DFT (PBEsol) run on BN (F-43m), interstitial Fe, charge -1, 1 unpaired electron (remark: from a small supercell, whose images affect the defect strongly; sensitive to a small gap between the defect's levels) finished: bond-stretching force constant k between Fe and its nearest N neighbor = 32.0 eV/Å², Fe–B stretching force constant for the 2 nearest B neighbors = 18.6 eV/Å², bond-stretching force constant between iron and each of its 2nd to 3rd closest nitrogen atoms = 18.1 eV/Å², k_stretch(Fe–B) for the 3rd nearest B = 13.8 eV/Å², k_stretch(Fe–N) for the 4th nearest N = 14.9 eV/Å², k_stretch(Fe–B) for the 4th nearest B = 6.9 eV/Å²